Computed values

According to r2SCAN+rVV10, the (010) facet of Rb2KAlP2 (rubidium potassium aluminum phosphide) (No. 72) has an electron affinity (semilocal DFT) of 0.45 eV and an IE (semilocal DFT) of 1.69 eV.
According to r2SCAN+rVV10, the (010) facet of K2ZnO2 (potassium zinc oxide) (No. 72) has an electron affinity (semilocal DFT) of 0.03 eV and an IE (semilocal DFT) of 2.73 eV.
At the r2SCAN+rVV10 level, the (100) surface of ZnAl2Te4 (I-4) (remark: about 0.4 eV less on a face of like energy) shows an electron affinity (semilocal DFT) of 4.06 eV and an IE (semilocal DFT) of 6.11 eV.
At the r2SCAN+rVV10 level, the (10-10) surface of SmPO4 (P6422) (remark: 4f levels left out) shows an electron affinity (semilocal DFT) of 1.95 eV and an IE (semilocal DFT) of 7.88 eV.